Simulation summary

ωB97X-D3(BJ) predicts that gaseous AsH(SiH3)⁺ (singlet, rearranged, cation of: hydrido(silyl)arsenic) has an As-H distance (min.) of 1.513 Å and an As–Si distance of 2.272 Å.

harmonic transition-state theory on optB88-vdW//rev-vdW-DF2 gives the fragmentation of surface-bound SiI3N(C(CH3)(NCH(CH3)2))(CH(CH3)2) into the adsorbates N,N'-diisopropylacetamidinate and SiI3 on the cobalt/silicon-terminated (100) face of CoSi (iPr-amd: N,N'-diisopropylacetamidinate) (remark: the same calculation in rev-vdW-DF2 missed its lab check on barriers; an adsorbate has partly split; a lower, chelated state may have been missed; only an estimate, as no saddle converged) a log10(k1/s⁻¹), forward step, T = 200 °C of -5.9, a log10(k1/s⁻¹), forward step, T = 300 °C of -2.6 and a log10(k1/s⁻¹), forward step, T = 400 °C of -0.2.

r²SCAN ΔSCF on r²SCAN+rVV10 geometries predicts that a Ta atom (in Cl2Ta; bonded to 2 Cl, and to 3 O of the surface) of the adsorbed product of the step O-H* + (O)2TaCl3* → (O)3TaCl2* + HCl (earlier: TaCl5 binds at O-H and loses Cl as HCl, then the grafted group loses Cl as HCl to another O-H) on a-SiO2 with OH coverage of 4.1 nm⁻² (coverage 0.69 × 10¹⁴ cm⁻²) (remark: not checked against measurements; one small patch, and a learned potential made the glass; the surface is metastable, as it has a lower form; the product may have lower forms; less sure for a transition metal in a compound) has a Ta 4f7/2 CLS relative to Ta coordinated to 5 Cl in an isolated TaCl5 molecule of -0.57 eV, a ΔBE_initial(Ta 4f7/2) vs. Ta bonded to 5 Cl in TaCl5(g) of -0.17 eV and a final-state term of ΔBE(Ta 4f7/2) vs. gas-phase TaCl5 (reference Ta bonded to 5 Cl) of -0.40 eV.

HSE06//r²SCAN+rVV10 gives the reaction HCl(g) → HCl(surface, split or whole) on HCl/AlN(10-10) (4.3 molecules nm⁻² adsorbed on the clean surface) (in-plane supercell area: 0.93 nm2) (remark: not checked against measurements) a mean ΔE_rxn from zero up to this coverage of -3.32 eV and an incremental reaction energy, averaged from 3.2 per nm² up to this coverage of -3.36 eV.

DD-PBE0 on HSE06 geometries predicts that the oxygen self-interstitial neighboring the oxygen self-interstitial (O(i)–O(i)) in monoclinic HfO2 (charge -1, spin 1/2, about C1 symmetry, nucleus: Hf with 7 O at 2.05 to 2.25 Å, 3.02 Å from the atom with the most spin) (remark: this charge is never the stable one) has a spin density integrated over the atom's Voronoi cell of -0.009 electrons.

B2GP-PLYP-D3(BJ)//ωB97X-D3(BJ) gives the gas-phase dissociative electron attachment e⁻ + SiH2Me2 → SiHMe2⁻ + H (remark: not checked against measurements) a 0 K thermochemical threshold energy of 3.06 eV.

r²SCAN+rVV10 gives a surface Mg atom (bonded to 5 O, and to F of the adsorbate; 1.1 Å below the adsorbate-free surface's top heavy atom; one of 3 alike) beside reacted HF (split into F (on Mg) and H2O (with OH from the slab, with no bond to the surface)) on (111) facet of MgO, hydroxylated to 13.1 bridging OH per nm² (coverage 1.09 × 10¹⁴ cm⁻²) (remark: other products may be lower) a smallest bonded Mg–O distance of 2.00 Å, a longest Mg-O bond distance of 2.08 Å and a r(Mg_surf–F_ads) of 2.03 Å.

rev-vdW-DF2 predicts that an adlayer of C2H5 on Al/Co-terminated CoAl(110) (0.91 nm² cell) has a work function Φ at 4.4 nm⁻² of 3.67 eV, a layer-averaged Bader charge of the adsorbates at a surface density of 4.4 nm⁻² of -0.57 e, a work function Φ at 5.5 nm⁻² of 3.80 eV, a layer-averaged Bader charge of the adsorbates at a surface density of 5.5 nm⁻² of -0.47 e, a work function Φ at 6.6 nm⁻² of 3.94 eV and a layer-averaged Bader charge of the adsorbates at a surface density of 6.6 nm⁻² of -0.48 e.

PBEsol ΔSCF on r²SCAN+rVV10 geometries gives a surface Ti atom (bonded to H and 7 Si, and to C and Al of the adsorbate; 0.1 Å above the adsorbate-free surface's top heavy atom) beside intact adsorbed AlMe3 on bare (001) surface of C54-TiSi2 (coverage 0.64 × 10¹⁴ cm⁻²) (remark: its lab check passed, but had no case like this; the thin slab distorts; the surface is metastable, as it has a lower form; a bond of the surface opens) a Ti 2p3/2 binding energy shift relative to the substrate peak of 0.51 eV.

DD-RSH-CAM predicts that a chlorine interstitial (Cl(i)) in zircon-type HfSiO4 (remark: a lower state may be missing; an unsure finite-size correction; the carriers may be the host's own; a charge may not be stable; this method missed its lab check) has a (+5/+4) level relative to the valence band maximum of 0.98 eV and a (+5/+4) level's depth below the conduction band minimum of 7.88 eV.

PW6B95-D3(BJ)//ωB97X-D3(BJ) gives the homogeneous gas reaction MoOCl4 + HI → Mo(OH)Cl4I (addition route) (remark: not checked against measurements) a singlet TS enthalpy relative to isolated reactants (T = 298 K) of 99.2 kJ mol⁻¹.

r²SCAN+rVV10 predicts that lutetium- and tantalum-doped TiO2 anatase (1 Lu and 1 Ta in place of titanium in 8 formula units) (most stable configuration found, fully relaxed cell, P2 symmetry) (remark: not checked against measurements; its symmetry isn't settled) has an effective number of nearest neighbors around Lu of 5.8, a largest Lu displacement magnitude u_max from ideal positions of 0.00 Å, a mean Ta–X distance (X = bonded atom) of 1.956 Å, a min. Ta bond length of 1.916 Å, an effective number of nearest neighbors around Ta of 5.6 and a largest Ta displacement magnitude u_max from ideal positions of 0.00 Å.

ωB97M-V//r²SCAN+rVV10 gives Ti(NMe2)4 adsorbed on a free monolayer of WSe2 (intact molecule, surface coverage 0.66 nm^-2) (remark: not checked against measurements) an adsorption energy (negative if bound) of -0.82 eV.

LAK on r²SCAN geometries gives an O vacancy holding one H (charge 0; as H on metal; the missing O was bonded to 3 Ga; nearest metals Ga at 1.8 Å, Ga at 2.1 Å, Ga at 2.3 Å, Ga at 3.2 Å and Ga at 3.3 Å) in amorphous In-Ga oxide (In:Ga = 1:5) (remark: not checked against measurements; a learned potential made the glass; it may ionize in a larger cell; this form is never the stable one in HSE06) a standard deviation of the complete electron paramagnetic resonance line shape from hyperfine coupling to indium, gallium and hydrogen nuclei of 276.5 mT, a standard deviation of the full EPR spectrum due to In, Ga and H hyperfine splittings excluding the largest-contributing nucleus of 30.8 mT and a normalized participation ratio of the spin density (~180-atom cell) of 0.041.

binary-encounter-Bethe (BEB) theory on Hartree-Fock orbitals with an ωB97M-V threshold predicts that gaseous SbF4 (name: antimony tetrafluoride) (remark: not checked against measurements) has a peak total electron-impact ionisation cross-section of 6.65 Å² and an incident electron energy at maximum ionization cross section of 116 eV.

LAK on r²SCAN geometries gives an O atom (neighbours Ga at 1.85 Å (which has 4 O), Zn at 2.06 Å (5 O), In at 2.18 Å (5 O); 1.74 Å from the defect) at an O vacancy (charge +2; the missing O was bonded to 2 In and 2 Zn; nearest metals In at 2.0 Å, Zn at 2.5 Å, In at 2.6 Å, Zn at 3.1 Å and Zn at 3.3 Å) in reduced-density amorphous InGaZnO4 (ρ = 5.53 g cm⁻³) (remark: such values missed their lab check; a learned potential made the glass; includes a lasting rearrangement of the glass) a ¹⁷O quadrupolar coupling constant C_Q of -3.95 MHz and a quadrupolar asymmetry of 0.55.

r²SCAN on HSE06 geometries predicts that C on O's site next to interstitial H in HfZrO4 (space group Pc) (polar orthorhombic phase, Hf and Zr in alternate (001) planes, charge 0, spin 1/2, on the O site with 2 Hf and 1 Zr at a mean 2.11 Å, about C1 symmetry, nucleus: O with 2 Hf at 2.05 to 2.16 Å and 1 Zr at 2.15 Å, 2.83 Å from the atom with the most spin) (remark: this charge is never the stable one) has a ¹⁷O NQCC of 1.51 MHz and a spin density integrated over the atom's Voronoi cell of 0.022 electrons.

rev-vdW-DF2 predicts that CH2N adsorbed on Si-terminated PtSi(011) (axes b < a < c) has a closest N(ads)–Si(surf) contact of 1.73 Å, a maximum C-H bond length within the adsorbate of 1.11 Å and a r(C–N) within the adsorbate of 1.27 Å.

r²SCAN gives an O atom (bonded to 3 In and 1 Ga; to 2 In and 1 Ga without the defect; 3.72 Å from the defect) at interstitial H (charge +1; as a hydroxyl; nearest metals In at 2.7 Å, In at 2.8 Å, In at 2.9 Å, In at 3.0 Å and In at 3.1 Å) in amorphous In-Ga-Zn oxide (In:Ga:Zn = 4:1:1) (remark: such values missed their lab check; a learned potential made the glass; includes a lasting rearrangement of the glass) a ¹⁷O quadrupolar coupling constant C_Q of 3.40 MHz and a quadrupolar asymmetry of 0.43.

rev-vdW-DF2 predicts that adsorbed CNH2 on Ru(10-11) has a closest C(ads)–Ru(surf) contact of 2.06 Å, a closest N(ads)–Ru(surf) contact of 2.37 Å, a r(C–N) within the adsorbate of 1.42 Å and a r(N–H) within the adsorbate of 1.02 Å.

r²SCAN gives 4H-SiC (space group P6₃mc) with 1.56% of the Si atoms replaced by As (7.6×10²⁰ cm⁻³) (neutral impurity under periodic boundary conditions, cubic-like (k) site surrounded by 4 C, site-symmetry group 3m, cell held at the undoped r2SCAN lattice, without spin-orbit coupling) (remark: not checked against measurements; another form is close in energy, and other methods may prefer it) a Fermi level relative to the conduction band minimum of 0.274 eV.

HSE06 predicts that Gd on Nb's site in B-Nb2O5 (space group C2/c) (remark: a further charge may be stable) has a highest stable charge state of 0.00 e and a lowest value of q among the stable charge states of -2 e.

PBEsol predicts that wurtzite Al0.67Sc0.33N doped with 8.33% B on the cation sites ((0001) film, -3% biaxial strain, one Al28Sc16B4N48 SQS) (remark: the same calculation in r2SCAN+rVV10 missed its lab check) has a square of the thickness-mode electromechanical coupling factor kt of 7.3 %.

rev-vdW-DF2 predicts that CH3C(C)N adsorbed on Al-terminated Al3Ta(110) has a closest C(ads)–Al(surf) contact of 1.97 Å, a closest C(ads)–Ta(surf) contact of 2.38 Å, a closest N(ads)–Al(surf) contact of 1.91 Å, a closest N(ads)–Ta(surf) contact of 2.40 Å, a maximum C–C bond distance in the adsorbate of 1.49 Å and a r(C–H) within the adsorbate of 1.10 Å.